YCoO3 in Pnma, (121) surface, no spin
functional: r²SCAN
surface energy: 1.74 J/m2